Within RPBE//r2SCAN+rVV10, the reaction Al* + 3 F* + 2 C2H6(g) → Al vacancy + AlF(C2H5)2(g) + 2 HF(g) at a top Al atom (originally bonded to 3 O and 3 F) on fluorinated α-Al2O3 (0001) surface with an F coverage of 15.3 nm⁻² (in-plane supercell area: 1.37 nm2) (remark: r2SCAN+rVV10 missed its lab check on which materials etch) is found to have an overall reaction energy per atom removed of 6.24 eV.
Within DFT-HSE06, a H–C defect pair (H_i–C_N) in AlN (aluminum nitride) (charge-state-specific ground-state geometry) (remark: not checked against measurements) is found to have a change in formation energy at a hydrostatic volume change of -1.5% (charge 0) of 96 meV, a change in formation energy at a hydrostatic volume change of +1.5% (charge 0) of -94 meV, a change in formation energy at -2% biaxial strain in the (001) plane (charge 0) of 151 meV, a change in formation energy at +2% biaxial strain in the (001) plane (charge 0) of -153 meV, a change in formation energy at -1% strain under uniaxial stress along [100] in the most favourable orientation (charge 0) of 11 meV and a change in formation energy at +1% strain under uniaxial stress along [100] in the most favourable orientation (charge 0) of -57 meV.
Within RPBE//rev-vdW-DF2, the Al(CH3)3F + IrF5 → Al(CH3)2F + Ir(CH3)F5 reaction with all species adsorbed on Al/Ir-terminated IrAl(110) (remark: probably too high; only an estimate, as no saddle converged) is found to have an activation barrier from the separately adsorbed reactants of 2.04 eV.
LaCoGe3 (I4mm) (r2SCAN lattice parameters and atomic positions) was studied in LAK + Boltzmann transport with a constant mean free path (remark: the same calculation in r2SCAN missed its lab check), where its apparent carrier density from the size of the mean Hall coefficient at 295 K equals 9.97 ×10²² cm⁻³ and its Hall mobility at 295 K per nm of mean free path equals 0.302 cm²/(V s).
Within HSE06 on r2SCAN geometries, an O atom (bonded to 3 In and 1 Ga; 3.19 Å from the defect) at an O vacancy (charge 0; the missing O was bonded to 1 In, 1 Ga and 1 Zn; nearest metals Zn at 1.6 Å, Ga at 1.8 Å, In at 2.5 Å, Zn at 2.6 Å and In at 3.1 Å) in low-density amorphous InGaZnO4 (5.24 g/cm³) (remark: such values missed their lab check; a learned potential made the glass) is found to have a quadrupole coupling C_Q of ¹⁷O of -4.02 MHz.
Within B2GP-PLYP-D3(BJ)//ωB97X-D3(BJ), gaseous SiH2(NHtBu)2 (name: bis(tert-butylamino)silane (BTBAS)) (remark: not checked against measurements) is found to have a vertical ionization energy of 8.22 eV and an adiabatic ionization energy of 7.93 eV.
Within r2SCAN+rVV10//rev-vdW-DF2, the reaction cyclo[CH(SiCl2)CHCHCHCH]* → cyclo[CH(SiCl)CHCHCHCH]* + Cl* on Ni-terminated δ-Ni2Si(100) (axes b < a < c) (remark: the same calculation in rev-vdW-DF2 missed its lab check) is found to have an activation barrier from the adsorbed reactant of 0.34 eV.
An H atom (of a hydroxyl; nearest O at 1.014 and 1.53 Å; its O has In at 2.13 Å (which has 6 O), In at 2.42 Å (5 O), In at 2.50 Å (6 O), In at 2.62 Å (5 O)) at interstitial H (charge -1; as a hydroxyl; nearest metals In at 2.5 Å, In at 2.6 Å, In at 2.6 Å, In at 2.7 Å and In at 3.0 Å) in amorphous In-Zn oxide (In:Zn = 5:1) was studied in LAK on r2SCAN geometries (remark: such values missed their lab check, which had only other elements; a learned potential made the glass; it may ionize in a larger cell; metals trap two of the electrons, and in HSE06 such forms are almost never as stable as charge +1; includes a lasting rearrangement of the glass), where its quadrupole coupling C_Q of ²H equals 0.151 MHz and its field-gradient asymmetry η equals 0.04.
The Si vacancy (VSi) in HfSiO4 (hafnium orthosilicate) (I41/amd) (charge -3, spin 1/2, about Cs symmetry, nucleus: Si with 4 O at 1.62 to 1.63 Å, 3.73 Å from the atom with the most spin) was studied in r2SCAN on HSE06 geometries (remark: this charge is never the stable one), where its net spin on the atom (in its Voronoi cell) equals 0.010 electrons.
Ca-doped polar orthorhombic ZrO2 (Pca2₁) with Ca on 3.12% of cation sites and charge-compensating vacancies on 1.56% of O sites ((111) film, biaxial strain ε = -2%, one Zr31CaO63 quasirandom cell, lowest-lying unconstrained +P to −P path found, 32 f.u.) was studied in HSE06 on r2SCAN+rVV10 geometries, where its calculated band gap (at the transition state) equals 5.33 eV.
Within LAK on r2SCAN geometries, the P-4m2 phase of Si3Ge in which boron substitutes for 4.17% of the silicon atoms (1.5×10²¹ dopants per cm³) (ordered alloy, periodic array of neutral dopants, site beside 4 Si, at the undoped r2SCAN lattice, site symmetry -42m, no spin-orbit coupling) (remark: not checked against measurements; another form is close in energy, and other methods may prefer it) is found to have a Fermi level below the valence band edge (undoped host with as many holes in rigid bands) of 0.422 eV and a density of states at the Fermi level (undoped host with as many holes in rigid bands) of 6e+21 per eV per cm³.
An N atom (in C6H18HfN3; bonded to 2 C and Hf, and to Ga of the surface) of the adsorbed product of the step O-H* + Hf(NMe2)4 → O-Hf(NMe2)3* + HNMe2 on hydroxylated β-Ga2O3(010), with 5.8 terminal OH and 5.8 bridging OH per nm² (coverage 0.73 per nm²) was studied in HSE06 ΔSCF on r2SCAN+rVV10 geometries (remark: its lab check passed, but had no case like this; the product may have lower forms), where its core-level N 1s binding energy (from the vacuum level of the adsorbate-free surface, calibrated to one measured line) equals 402.76 eV.
Within transition-state theory on optB88-vdW//r2SCAN+rVV10, 1,2,4-triazole adsorbed on bare TiN(100) (1.16 nm² cell, gas at 10 Pa) (remark: not checked against measurements) is found to have a log10 of the equilibrium fractional coverage by the intact molecule, ignoring reactions (250 °C) of -2.7.
Within PBE0-D3(BJ)//ωB97X-D3(BJ), gas-phase dissociative electron capture by [NiCl2(thf)] producing a free Cl atom and [NiCl(thf)]⁻ in the form of a weakly bound ion–molecule complex (thf: tetrahydrofuran) (remark: not checked against measurements; a ground state's spin is unsure) is found to have a thermochemical threshold energy at 0 K of 3.15 eV.
an isolated slab with 6 metal-atom layers built from bulk non-polar Pbcn ZrO2 in the (001) orientation (indices defined for lattice constants 5.0, 5.6, 5.2 Å, nothing adsorbed) was studied in one-shot HSE06 on r2SCAN+rVV10 orbitals and geometries (remark: not checked against measurements), where its energy of the crystal that it was cut from relative to the bulk monoclinic (P21/c) phase equals 108.6 meV per cation.
The reaction SbCl3(g) → SbCl2* + Cl* (dissociative adsorption; the two halves go to the two atoms of one dimer) at whichever two nearby dimer atoms give the lowest path (bare Si and bare Si) on clean Si(001)-2×1 (2.36 nm² cell) was studied in r2SCAN+rVV10, where its length of the new Sb-Si bond in the product equals 2.61 Å and its length of the new Cl-Si bond in the product equals 2.10 Å.
Within transition-state theory on optB88-vdW//r2SCAN+rVV10, tetrakis(tert-butoxo)hafnium adsorbed on a full inhibitor layer of (dimethylamino)trimethylsilane (bound by SiMe3(NMe2) + H* → SiC3H9* + C2H7N; 2.5 per nm²), less one molecule per cell, on a-HfO2 with a surface OH coverage of 6.7 per nm² (1.19 nm² periodic slab model) (remark: not checked against measurements; crowded by its periodic images; one patch of a glass that a learned potential made; with estimated vibrations) is found to have a Arrhenius activation energy of molecular desorption (250 °C) of 1.58 eV, a log10 of the rate constant of molecular desorption in s⁻¹ (150 °C) of 2.0, a log10 of the rate constant of molecular desorption in s⁻¹ (250 °C) of 5.6 and a log10 of the rate constant of molecular desorption in s⁻¹ (350 °C) of 8.1.
Within harmonic transition-state theory on optB88-vdW//rev-vdW-DF2, the reaction AlH(dmap)* → AlH* + dmap* on Cu(111) (dmap: 1-dimethylamino-2-propoxide) (remark: the same calculation in rev-vdW-DF2 missed its lab check on barriers; the saddle has no imaginary mode on a rigid slab; DFT didn't follow the whole path) is found to have a log10 of the forward rate constant in s⁻¹ (200 °C) of -4.9, a log10 of the forward rate constant in s⁻¹ (300 °C) of -1.8, a log10 of the forward rate constant in s⁻¹ (400 °C) of 0.4 and a log10 of the backward rate constant in s⁻¹ (300 °C, per site at unit coverages) of 9.9.
Within ωB97M-V//PBE0-D3(BJ), the gas-phase reaction TiCpH(OMe)2 → TiCp(OMe) + MeOH (remark: not checked against measurements; spin-contaminated; the products need a change of spin) is found to have an activation enthalpy at 298 K (one step) of 215.3 kJ/mol, a Gibbs energy of activation at 298 K and 1 bar (one step) of 210 kJ/mol, a Gibbs energy of activation at 500 K and 1 bar (one step) of 208 kJ/mol and a Gibbs energy of activation at 700 K and 1 bar (one step) of 205 kJ/mol.
Within PBEsol ΔSCF on r2SCAN+rVV10 geometries, an N atom (bonded to N, and to Co of the surface) of intact adsorbed N2 on clean CoSi2(111) with the surface stacking sequence Si/Co/Si (at a coverage of 0.91/nm²) (remark: its lab check passed, but had no case like this) is found to have a core-level N 1s binding energy (from the Fermi level, calibrated to one measured line) of 400.47 eV.
An O atom (bonded to 1 In, 1 Ga and 1 Zn; to 2 In, 1 Ga and 1 Zn without the defect; 3.03 Å from the defect) at interstitial H (charge -1; as a hydroxyl; nearest metals Zn at 2.3 Å, Zn at 2.4 Å, Ga at 2.7 Å, Zn at 2.7 Å and Ga at 2.7 Å) in amorphous oxide with a metal composition of In:Ga:Zn = 2:2:1 was studied in DFT-r2SCAN (remark: such values missed their lab check; a learned potential made the glass; the structure isn't a minimum in HSE06; metals trap two of the electrons, and in HSE06 such forms are almost never as stable as charge +1), where its quadrupole coupling C_Q of ¹⁷O equals 4.22 MHz and its field-gradient asymmetry η equals 0.75.
gaseous Se(iPr) (name: isopropylselenium) was studied in r2SCAN-D4//ωB97X-D3(BJ) (remark: not checked against measurements), where its vertical ionization energy equals 8.52 eV, its adiabatic ionization energy equals 8.46 eV, its vertical electron affinity equals 1.76 eV, its adiabatic electron affinity equals 1.82 eV and its anion vertical detachment energy equals 1.85 eV.
Within DD-RSH-CAM, Rh on C's site in 3C-SiC (F-43m) (remark: a less sure level; less sure for a partly filled d or f shell) is found to have a transition level above valence band (+1/0) of 2.39 eV and a transition level below conduction band (+1/0) of 0.06 eV.
Within DFT-HSE06, a regular O atom near the interface of amorphous Al2O3 on β-Ga2O3(-201) (1.1 Å into the amorphous Al2O3 from interface 1, total charge +1, reaction: O-H → H on another O, sought towards the channel's middle) (remark: one path at one site in one model; not checked against measurements) is found to have a forward barrier of 0.03 eV, a reverse barrier of 0.04 eV and a reaction energy (final less initial state) of 0.00 eV.
[Au(C3H4N2)(OH)] (solvent: water) (linear, singlet, ligand bound by 1 ring N, protonated at ring N; ligand, in any protonation state: imidazole) was studied in B3LYP-D4/C-PCM with 12 explicit outer waters, where its mean bond length from Au to the ligand's ring N equals 2.022 Å, its mean bond length from Au to hydroxide equals 2.025 Å, its number of hydrogen bonds donated to the outer waters equals 1 and its number of hydrogen bonds accepted from the outer waters equals 2.
The reaction RuO2(OH)(μ-O)* + H2 → RuHO(OH)2(μ-O)* on methylated amorphous SiO2 (a model of SiOCH), with 2.8 Si-CH3 and 1.4 OH per nm², carrying the product of C-H* + RuO4 → C-(RuO4·H)* (1.45 nm² cell, gas at 10 Pa) was studied in transition-state theory on optB88-vdW//r2SCAN+rVV10 (remark: not checked against measurements; one patch of a glass that a learned potential made; the slab may have a lower form), where its Arrhenius activation energy of the reaction from the adsorbed state (250 °C) equals 1.18 eV, its log10 of the rate constant of the reaction from the adsorbed state in s⁻¹ (250 °C) equals -0.8, its log10 of the reverse rate constant in s⁻¹ (250 °C) equals -2.7 and its log10 of the forward rate per site in s⁻¹, ignoring the reverse reaction (250 °C) equals -8.8.
an extra Sc atom in amorphous SiO2 (charge 0, mean over cells' lowest sites) was studied in DD-PBE0 on r2SCAN geometries (remark: not checked against measurements; a learned potential made the glass), where its solution energy (against a free Sc atom) equals -2.71 eV.
O out-diffusion at the stepped Ir(211) surface (least strongly bound atom of the O adlayer (9.6 nm⁻², 7 per cell), from its lowest-energy site within 2.15 Å below the surface to its lowest-energy adsorption site, other adatoms remaining on the surface) was studied in BEEF-vdW on rescaled rev-vdW-DF2 geometries (remark: not checked against measurements; metastable, as a structure with another adatom moved lies lower; the saddle leads to a state with another adatom moved), where its overall barrier (without zero-point energy) equals 0.04 eV.
Within DD-RSH-CAM, interstitial Ta in ZnTe (F-43m) (remark: a lower state may be missing; this method missed its lab check) is found to have a highest stable charge of 2 e and a lowest stable charge of -1 e.
Within transition-state theory with Eckart tunneling on PW6B95-D3(BJ)//ωB97X-D3(BJ), the gas-phase reaction Si(CH3)3(N(CH3)2) + Si(NH2)(OSiH3)3 → Si(CH3)3(NH2) + Si(OSiH3)3(N(CH3)2) (second reactant: a molecular model of an amino group on oxide; surface modeled: silicon oxynitride) (remark: not checked against measurements; part of the path wasn't followed, so the barrier may be higher) is found to have a log10 of the rate constant in cm³ molecule⁻¹ s⁻¹ (100 °C, high-pressure limit) of -31.0, a log10 of the rate constant in cm³ molecule⁻¹ s⁻¹ (200 °C, high-pressure limit) of -28.5, a log10 of the rate constant in cm³ molecule⁻¹ s⁻¹ (300 °C, high-pressure limit) of -26.9 and a log10 of the rate constant in cm³ molecule⁻¹ s⁻¹ (400 °C, high-pressure limit) of -25.7.
An In atom (neighbours O at 2.07, 2.11, 2.18 and 2.21 Å; nearest metal Zn at 3.12 Å; 1.87 Å from the defect) with the most spin in its sphere at an O vacancy (charge +1; the missing O was bonded to 1 In and 3 Zn; nearest metals In at 1.9 Å, Zn at 2.2 Å, Zn at 2.5 Å, Zn at 2.5 Å and In at 3.3 Å) in amorphous In-Zn-O with In:Zn = 1:3 was studied in DFT-r2SCAN (remark: a learned potential made the glass; it may ionize in a larger cell; this form is never the stable one in HSE06), where its net s spin on the atom (in its PAW sphere) equals 0.092 electrons, its net p spin on the atom (in its PAW sphere) equals 0.058 electrons and its net d spin on the atom (in its PAW sphere) equals 0.005 electrons.
Within DFT-r2SCAN, an In atom (bonded to 6 O; 3.49 Å from the defect) at interstitial H (charge +1; as a hydroxyl; nearest metals Zn at 2.5 Å, In at 2.5 Å, Zn at 2.7 Å, In at 2.8 Å and Ga at 3.5 Å) in amorphous In-Ga-Zn oxide (In:Ga:Zn = 3:1:2) (remark: such values missed their lab check, which had only other elements; a learned potential made the glass; includes a lasting rearrangement of the glass; the sign means little, as η is near 1) is found to have a quadrupole coupling C_Q of ¹¹⁵In of -203 MHz and a field-gradient asymmetry η of 0.97.